DFT results

amorphous InGaZnO4 of low density (4.75 g/cm³), In atom (bonded to 5 O at 2.06 to 2.20 Å), defect-free, quenched sample 5
functional: r2SCAN with semicore states
remark: such values missed their lab check, which had only other elements; a learned potential made the glass; the sign means little, as η is near 1
¹¹⁵In NQCC (C_Q): 196 MHz